Computed values

crystal, space group, method, result
CaFeGe2Ni, I-4m2, r2SCAN, elastic constant (C11) 160 GPa; elastic constant (C12) 42.4 GPa; elastic constant (C13) 65.1 GPa; elastic constant (C33) 148 GPa; elastic constant (C44) 52.4 GPa; elastic constant (C66) 44.3 GPa
Ag2AuSn4, C2/m, r2SCAN, elastic constant (C11) 109 GPa; elastic constant (C12) 48.2 GPa; elastic constant (C13) 52.6 GPa; elastic constant (C22) 97.2 GPa; elastic constant (C23) 62.6 GPa; elastic constant (C33) 97.5 GPa